formula; case; method; remark; result
thermal atomic layer deposition of CoAl from sequential pulses of Co(acac)2 and Al(C2H5)3 on the Al/Co-terminated CoAl(110) surface; doses: 10 Pa for 2 s then 100 Pa for 10 s, with 5 s purges, acac: acetylacetonate; a mean-field microkinetic model on rev-vdW-DF2 (worse than guessing on published processes); "this model missed its lab check; the model has no sink for the precursor's carbon, so any that stays limits growth; no growth of CoAl, with solid Al2O3 favoured; that may be false, as this functional puts deposition too far uphill; the co-reactant alone keeps depositing its own metal"; "net Al loading per cycle at T = 300 °C 0.66 atoms/nm²; net Co loading per cycle at T = 300 °C 0.00 atoms/nm²"
amorphous Ga-Zn mixed oxide with a molar Ga-to-Zn ratio of 1:5; "O atom (bonded to 4 Zn; 3.21 Å from the defect) at interstitial H (charge -1; as a hydroxyl; nearest metals Zn at 2.2 Å, Ga at 2.3 Å, Zn at 2.5 Å, Zn at 2.6 Å and Zn at 2.7 Å)"; DFT (r2SCAN); "such values missed their lab check; a learned potential made the glass; metals trap two of the electrons, and in HSE06 such forms are almost never as stable as charge +1; includes a lasting rearrangement of the glass"; "electric quadrupole coupling constant C_Q of the O-17 nucleus -3.20 MHz; EFG asymmetry parameter η 0.74"
Langmuir–Hinshelwood step AlF(a) + H(a) → Al(a) + HF(a) on the (111) face of Mo; -; optB88-vdW//rev-vdW-DF2; the same calculation in rev-vdW-DF2 missed its lab check; activation energy relative to the separately adsorbed reactants 2.14 eV
interstitial H in amorphous In-Ga-Zn oxide (In:Ga:Zn = 10:1:1); -; hybrid DFT (HSE06); "a learned potential made the glass; not checked against measurements"; inter-site standard deviation of the lowest single-step proton migration barrier between O atoms, charge +1 0.25 eV
adlayer of atomic P on Si-terminated MnP-type RhSi(011) (axes b < a < c); periodic surface cell of 1.58 square nanometres; rev-vdW-DF2; at best metastable in rev-vdW-DF2; "electron work function at a surface coverage of 16.4 nm⁻² 4.85 eV; q_Bader per adsorbate (average, 16.4 nm⁻²) -0.10 e"
the reaction RuF2* + H* → RuF* + HF* on Ru/Si-terminated CsCl-type RuSi(110); -; RPBE//rev-vdW-DF2; this method puts whole depositions too far uphill; ΔE_rxn (species adsorbed separately) -0.37 eV
amorphous In-Ga-Zn oxide (In:Ga:Zn = 1:4:1); "Ga atom (bonded to 5 O; to 6 O without the defect; 2.25 Å from the defect) at an O vacancy (charge 0; the missing O was bonded to 3 Ga; nearest metals Ga at 1.5 Å, Ga at 1.7 Å, Ga at 2.3 Å, Ga at 3.1 Å and Zn at 3.1 Å)"; HSE06 on r2SCAN geometries; "such values missed their lab check; a learned potential made the glass"; ⁷¹Ga quadrupole coupling C_Q (eQV_zz/h) -26.8 MHz
amorphous InGaZnO4 of low density (5.53 g/cm³); "Ga atom (bonded to 5 O; 3.87 Å from the defect) at an O vacancy holding one H (charge -1; as H on metal; the missing O was bonded to 1 In, 1 Ga and 2 Zn; nearest metals Zn at 1.9 Å, Ga at 1.9 Å, In at 2.3 Å, Zn at 2.4 Å and Ga at 3.5 Å)"; DFT (r2SCAN); "such values missed their lab check; a learned potential made the glass; it may ionize in a larger cell; metals trap two of the electrons, and in HSE06 such forms are almost never as stable as charge +1; the sign means little, as η is near 1"; "⁷¹Ga quadrupole coupling C_Q (eQV_zz/h) 14.8 MHz; EFG asymmetry parameter η 0.91"
gas-phase reaction MoCp(CO)2(NO) → MoCp(CO)(NO) + CO; -; r2SCAN-D4//PBE0-D3(BJ); "the same calculation in ωB97M-V missed its lab check; a ground state's spin is unsure"; reaction enthalpy Δ_rH at T = 298 K 238.6 kJ/mol
wurtzite GaN with Zn on 16.7% of the cation sites and Ti on 16.7% of the cation sites; (0001) film at -2% biaxial strain, one quasi-random Ga32Zn8Ti8N48 cell; r2SCAN+rVV10; not checked against measurements; kt² 0.8 %
amorphous In-Ga mixed oxide with a molar In-to-Ga ratio of 1:5; "Ga atom (neighbours O at 1.84, 1.88 and 1.88 Å; nearest metal Ga at 2.80 Å; 1.82 Å from the defect) with the most spin in its sphere at an O vacancy (charge +1; the missing O was bonded to 1 In and 2 Ga; nearest metals Ga at 1.8 Å, Ga at 2.0 Å, In at 2.1 Å, Ga at 3.6 Å and Ga at 3.6 Å)"; LAK on r2SCAN geometries; "not checked against measurements; a learned potential made the glass; the isotropic part lacks core polarization; this form is never the stable one in HSE06"; "A_iso(⁶⁹Ga) 1856 MHz; ⁶⁹Ga hyperfine tensor eigenvalue closest to zero 1789 MHz; principal ⁶⁹Ga HFCC (middle in magnitude) 1790 MHz; largest-magnitude ⁶⁹Ga A-tensor principal component 1990 MHz"
Cl at the Mo(110)/α-quartz SiO2(0001) coincidence interface with O-terminated SiO2; area per solute 1.19 nm², supercell with 17:6 surface cells, rotation angle 4.7°, in-plane strains in SiO2 of -0.9% and -4.3%; RPBE; "not checked against measurements; an idealized interface, with no sites tried inside the SiO2; the partner has distorted"; E_seg at the most favorable segregation site, relative to a substitutional site in bulk Mo (negative if bound) -3.75 eV